compound	space group	system	method	remark	result
Mg₂Ba₂Sb₃	P-1, No. 2	neutral Vac_Mg center (site 1 of 2), simulation box of 28 atoms	HISS	doubtful: the moment doesn't fit the electron count, so bands are partly filled on this k-mesh	calculated widest gap near the Fermi level 0.512 eV; calculated gap between filled and empty levels 0.000 eV; net spin moment of the cell 1 μB; largest spin moment on one atom 0.224 μB
MoNbS₄	-	Al_Mo center in a sheet, 16.7% Al-doped, at an in-plane biaxial strain of +4%	rev-vdW-DF2	-	density of states within about 0.4 eV of the Fermi level 0.457 states/eV per atom
ScTiGe	P4/nmm	-	MS-PBEl	-	calculated band gap 0.0 eV
AlSc₄N₃	P6₃/mmc, No. 194	Ga_Al center, Ga doping level: 25%	DFT (r2SCAN)	-	lattice constant a 3.196 Å; lattice constant c 24.77 Å; mean distance from the doped site to its 12 nearest neighbours 3.074 Å; change in volume per atom -0.370 %
L12 Pt₃Fe	-	Rh_Fe center, 1 out of 8	TM	not the ground state	density of states within about 0.4 eV of the Fermi level 1.027 states/eV per atom; spin polarisation near the Fermi level -27.50 %; net spin moment of the cell 30.04 μB; largest spin moment on one atom 3.339 μB
ordered Hg₀.₅Zn₀.₅Se	-	(100)-cut slab, t_film ≈ 11 Å, surface ∥ parent {10-10}_hex, S replacing the outermost Se	HSEsol	-	electron affinity 4.5 eV
MgKRbH₄	I4mm, No. 107	neutral Kᵢ center, 63-atom host supercell, chemical potentials taken from the elemental phases	PET-OMat-S (machine-learned potential)	-	formation energy 1.8 eV
Pt₄LaCa	F-43m, No. 216	Pd_Pt center, 1 out of 16	DFT-PBEsol	-	substitution energy 0.4 eV
(110) AlIn₂P₃ surface	Cmc2₁, No. 36	film 11.9 angstroms in thickness	DFT-PBEsol	-	surface energy 0.7 J/m2
Al₃Cu₂Ni₃	P-1, No. 2	-	DFT (r2SCAN)	-	formation energy -0.4 eV/atom
Ga3Al4As2Sb5	P1	-	r²SCAN0	-	calculated widest gap near the Fermi level 2.048 eV; calculated gap between filled and empty levels 2.048 eV
Mg3Y4Ru2	P2/m	-	SevenNet-0 (machine-learned potential)	-	lowest optical phonon at the zone centre (negative if imaginary) 74.75 cm⁻¹
Nb₂Ta₃C₂N₃	P3m1, No. 156	neutral Vac_N center (next to 6 Ta), simulation box of 40 atoms	DFT (r2SCAN)	-	mean outward shift of the defect site's first shell of neighbours 0.028 Å; largest shift of a host atom 0.029 Å
(010) ZrBa₂Li₂S₅ surface	C2/m, No. 12	film 4.0 angstroms in thickness	rVV10	doubtful: it includes the strain energy of another functional's geometry	surface energy 0.6 J/m2
SBN50	P2/m, No. 10	-	DFT (r2SCAN)	-	volume 14 Å³/atom
Zn₃YCa₂	-	(110)-cut slab, approx. thickness 8 Å, Sr instead of the outermost Ca	DFT (r2SCAN)	-	work function 3.1 eV